{"formula": "tetragonal KMgP", "sg": "No. 129", "xc": "r2SCAN with spin-orbit coupling", "r²SCAN spin-splitting energy ΔE at the VBM [meV]": 0.000, "Rashba parameter at the VBM (r2SCAN) [eV Å]": 0.00, "r2SCAN spin splitting at the conduction band minimum [meV]": 0.000, "α_R (CBM, r2SCAN) [eV Å]": 0.00, "ΔE_valley (VBM, r2SCAN) [meV]": 0.000}